Formula; Symmetry; Theory; Result; experimental value
rhombohedral SrI2; No. 148; r2SCAN+rVV10; "theoretical density 3.64 g/cm3; decomposition energy (negative if stable) 54 meV/atom; atomization energy per atom 3.51 eV/atom"; SrI2 (Pbca): density = 4.55 g/cm³, cohesive energy = 3.23 eV per atom (heats of formation)
monoclinic Cu2(AsO4)F; No. 15; DFT-r2SCAN; "theoretical density 4.84 g/cm3; atomization energy per atom 4.06 eV/atom"; -
tetragonal UMn2Ge2; No. 139; DFT-PBE; "theoretical density 9.86 g/cm3; decomposition energy (negative if stable) 61 meV/atom; atomization energy per atom 4.51 eV/atom; N(EF) 1.36 per eV per atom"; -
orthorhombic SrCuScS3; No. 63; HSEsol; "calculated minimum direct band gap 2.06 eV; theoretical density 4.17 g/cm3; decomposition energy (negative if stable) -44 meV/atom"; -